Simulation summary

At the r²SCAN level, TiHf₅Ba₂Ra₄O₁₈ [Amm2] shows a bulk modulus of 159 GPa.
At the r²SCAN level, the (021) surface of Sn3WO6 [P-1] shows a surface energy of 0.18 J/m2.
At the r²SCAN level, Be₃₁ZnO₃₂ [I4̄m2] shows a volume of 7.0 Å³/atom.
According to r²SCAN+rVV10, Ga₂PSe [P6₃mc] has a density of 4.64 g/cm³, an energy above competing phases of 27 meV/atom and a cohesive energy of 3.65 eV/atom.
According to r²SCAN+rVV10, AlScSe₃ [R3m] (temperature: 300) has a lattice thermal conductivity in its best direction at 300 K by the Boltzmann equation in r2SCAN of 17.08 W/(m K), a mean lattice thermal conductivity with one isotope of each element at 300 K by the Boltzmann equation in r2SCAN of 12.80 W/(m K), a share of the heat-carrying phonons' scattering that is by four-phonon collisions at 300 K by the Boltzmann equation in r2SCAN of 6.0 %, a free path beyond which half of the heat is carried at 300 K by the Boltzmann equation in r2SCAN of 64.0 nm, a lattice thermal conductivity along a at 300 K by the Boltzmann equation in r2SCAN of 17.08 W/(m K) and a lattice thermal conductivity along b at 300 K by the Boltzmann equation in r2SCAN of 17.08 W/(m K).
At the a learned potential, quasi-harmonic to first order, on a structure that the potential relaxed and DFT didn't level, BeGaBO4 [R3] shows a thermal expansion along c at 300 K by a learned potential of 2.7 10⁻⁶/K.
According to r²SCAN+rVV10, Mg2CuAgSb2 [I-4c2] has a calculated band gap of 0.14 eV.
According to r²SCAN, from the optical spectrum, Be₁₂SiB₆ [P1] has a plasma energy of the free electrons of 5.17 eV.